DFT results

As measured, SiC (β, cubic, F-43m) has a formation enthalpy of -65 kJ/mol, or -0.337 eV/atom (298 K).
Q: What does DFT-r2SCAN give for 27H-SiC (P3m1)?
A: The formation energy from the elements is -0.27 eV per atom.